{"formula": "an extra V atom in amorphous SiO2", "case": "charge +1, Fermi level at mid-gap, mean over cells' lowest sites", "xc": "r²SCAN", "remark": "not checked against measurements; a learned potential made the glass", "solution energy with respect to elemental bulk V [eV]": 1.95, "solution energy referenced to the isolated V atom [eV]": -2.70}
{"formula": "cubic cobalt aluminide", "sg": "Pm-3m", "case": "V_Co–Cl complex, Cl adjacent to 8 Al and 5 Co, including the cost of creating the Co vacancy, relative to gas-phase Cl2 and pure cobalt", "xc": "PBEsol on rescaled r2SCAN geometries", "remark": "not checked against measurements; run without spin, though r2SCAN would give the crystal moments", "E_sol (no ZPE) [eV]": 4.06, "E_sol incl. r2SCAN ZPE [eV]": 4.08}
{"formula": "tetragonal molybdenum disilicide", "sg": "I4/mmm", "case": "Ge_{i} defect", "xc": "RPBE on r2SCAN geometries", "remark": "not checked against measurements; may not be converged with the cell's size; a lower, disordered structure isn't counted; it pushes an atom of Si off its site", "Ge defect formation energy (reference: elemental bulk Ge) [eV]": 5.79}
{"formula": "cubic tantalum carbide", "sg": "Fm-3m", "case": "H_{i} defect, most stable position, H coordination: 1 C, H source: H2(g)", "xc": "PBEsol on rescaled r2SCAN geometries", "remark": "not checked against measurements", "E_sol (no ZPE) [eV]": 2.04, "E_sol incl. r2SCAN ZPE [eV]": 2.20}